Q: What does ωB97M-V//r2SCAN+rVV10 with a CCSD(T) cluster correction give for the reaction O-H* + InMe3 → O-InMe2* + CH4 (first ligand exchange) on α-quartz SiO2(10-10) at a vicinal silanol density of 7.6 nm⁻² (slab model with a 1.31 nm² lateral cell) (remark: not checked against measurements)?
A: The adsorption energy prior to reaction, negative for binding is -0.79 eV, the overall reaction energy, from separated reactants to separated products is -2.10 eV, the reaction energy ΔE, separated reactants → adsorbed products (before desorption) is -2.29 eV and the desorption energy of the gaseous product is 0.19 eV.

Q: What does RPBE//r2SCAN+rVV10 give for the etch step (*N)2SiF2 + H2O(g) → (*N)SiF2(OH) + *NH (H2O breaking the Si-N back bond; once the site has reacted with 1 HF) on β-Si3N4(10-10) with a mixed termination of 4.5 NH2 nm⁻² and 4.5 NH nm⁻² (simulation box with 1.32 nm² in-plane area) (remark: not checked against measurements)?
A: The pre-reaction adsorption energy (negative = favorable) is -0.29 eV and the product energy minus the sum of the isolated reactant energies is 0.16 eV.

Q: What does rev-vdW-DF2//r2SCAN+rVV10 give for the etch step (*Ge)SiBr3 + HBr(g) → *GeH + SiBr4(g) (HBr breaking the last Si-Ge back bond) on Ge(111):H (1 H per top Ge) (simulation box with 1.25 nm² in-plane area) (remark: not checked against measurements)?
A: The pre-reaction adsorption energy (negative = favorable) is -0.23 eV and the energy of the separated products relative to the separated reactants is -0.07 eV.

Task: estimate the HSE06-D3(BJ)//r2SCAN+rVV10 result for the reaction O-H* + SiH3(NiPr2) → O-SiH3* + HNiPr2 (first ligand exchange) on Si(111), with one OH on each top Si atom (1.15 nm² cell) (remark: not checked against measurements).
Answer: adsorption energy prior to reaction (negative values indicate binding) -0.57 eV, energy of the separated products relative to the separated reactants -0.78 eV, ΔE (separated reactants → adsorbed products, before desorption) -1.13 eV and desorption energy of the gas-phase product 0.35 eV